DFT results

* Hg2Pb2SSe3 [P3m1, No. 156]: PET-MAD-S 1.6 (machine-learned potential) (remark: without LO-TO splitting) ω_max(Γ) 185 cm^-1
* Rh2CoTe2Se2 [Imma, No. 74]: PET-OMAD-S (machine-learned potential) (remark: without LO-TO splitting) ω_max(Γ) 272 cm^-1
* NaAgBaSe2 [Cmme, No. 67]: HSE12+SOC (remark: without LO-TO splitting) ω_max(Γ) 323 cm^-1
* PtMn5 [P-62m, No. 189]: PBEsol (remark: without LO-TO splitting) ω_max(Γ) 285 cm^-1
* In3CuAg4 [P3m1, No. 156]: PET-OMat-S (machine-learned potential) (remark: without LO-TO splitting) ω_max(Γ) 186 cm^-1
* B3N2As [R32, No. 155]: GFN1-xTB (tight binding) (remark: doubtful: it relaxed to a cell whose proportions differ from the given one's by over 8%; without LO-TO splitting) ω_max(Γ) 1164 cm^-1
* ZnPb2NSb [P2_1/m, No. 11]: SevenNet-0 (machine-learned potential) (remark: without LO-TO splitting) ω_max(Γ) 561 cm^-1
* Ga5Ag [I4/mcm, No. 140]: r2SCAN (remark: without LO-TO splitting) ω_max(Γ) 212 cm^-1
* In8P2As4BiSb [I-42m]: PET-OMat-S (machine-learned potential) (remark: without LO-TO splitting) ω_max(Γ) 276 cm^-1
* SrMg5 [P6/mmm]: PBEsol (remark: without LO-TO splitting) ω_max(Γ) 281 cm^-1
* Ta6W5Co [Immm]: EAM (force field) (remark: without LO-TO splitting) ω_max(Γ) 208 cm^-1
* CuYO3 [Pbcm, No. 57]: MACE-MPA-0 (machine-learned potential) (remark: without LO-TO splitting) ω_max(Γ) 623 cm^-1
* Cd2Be2SeTe3 [P3m1]: PBEsol (remark: without LO-TO splitting) ω_max(Γ) 483 cm^-1
* Ag2HgBr2I2 [P1]: PET-OMat-S (machine-learned potential) (remark: without LO-TO splitting) ω_max(Γ) 132 cm^-1
* ZrLa2PbO6 [R32, No. 155]: SevenNet-0 (machine-learned potential) (remark: without LO-TO splitting) ω_max(Γ) 667 cm^-1
* W8Ta2Al [C2/m, No. 12]: PET-MAD-S 1.6 (machine-learned potential) (remark: without LO-TO splitting) ω_max(Γ) 286 cm^-1